Computed values

| compound | space group | theory | result |
|---|---|---|---|
| Ca3AuIn3SiGe | P-6 | r²SCAN | atomic volume 23.3 Å^3/atom |
| CsRbCd2P2 | P-3m1 | r²SCAN | unit-cell edge length a 4.424 Å; length of lattice vector c 11.12 Å |